Calculated properties

scattering in proportion to the density of states in r2SCAN with spin-orbit coupling gives TaRhSn in F4̄3m (temperature: 900, doping: 20) a thermopower at 900 K for electron doping of 10²⁰ cm⁻³ in the DOS scattering model of -156 μV K⁻¹ and a S (p = 10²⁰ cm⁻³, T = 900 K, τ⁻¹ ∝ DOS) of 354 μV K⁻¹.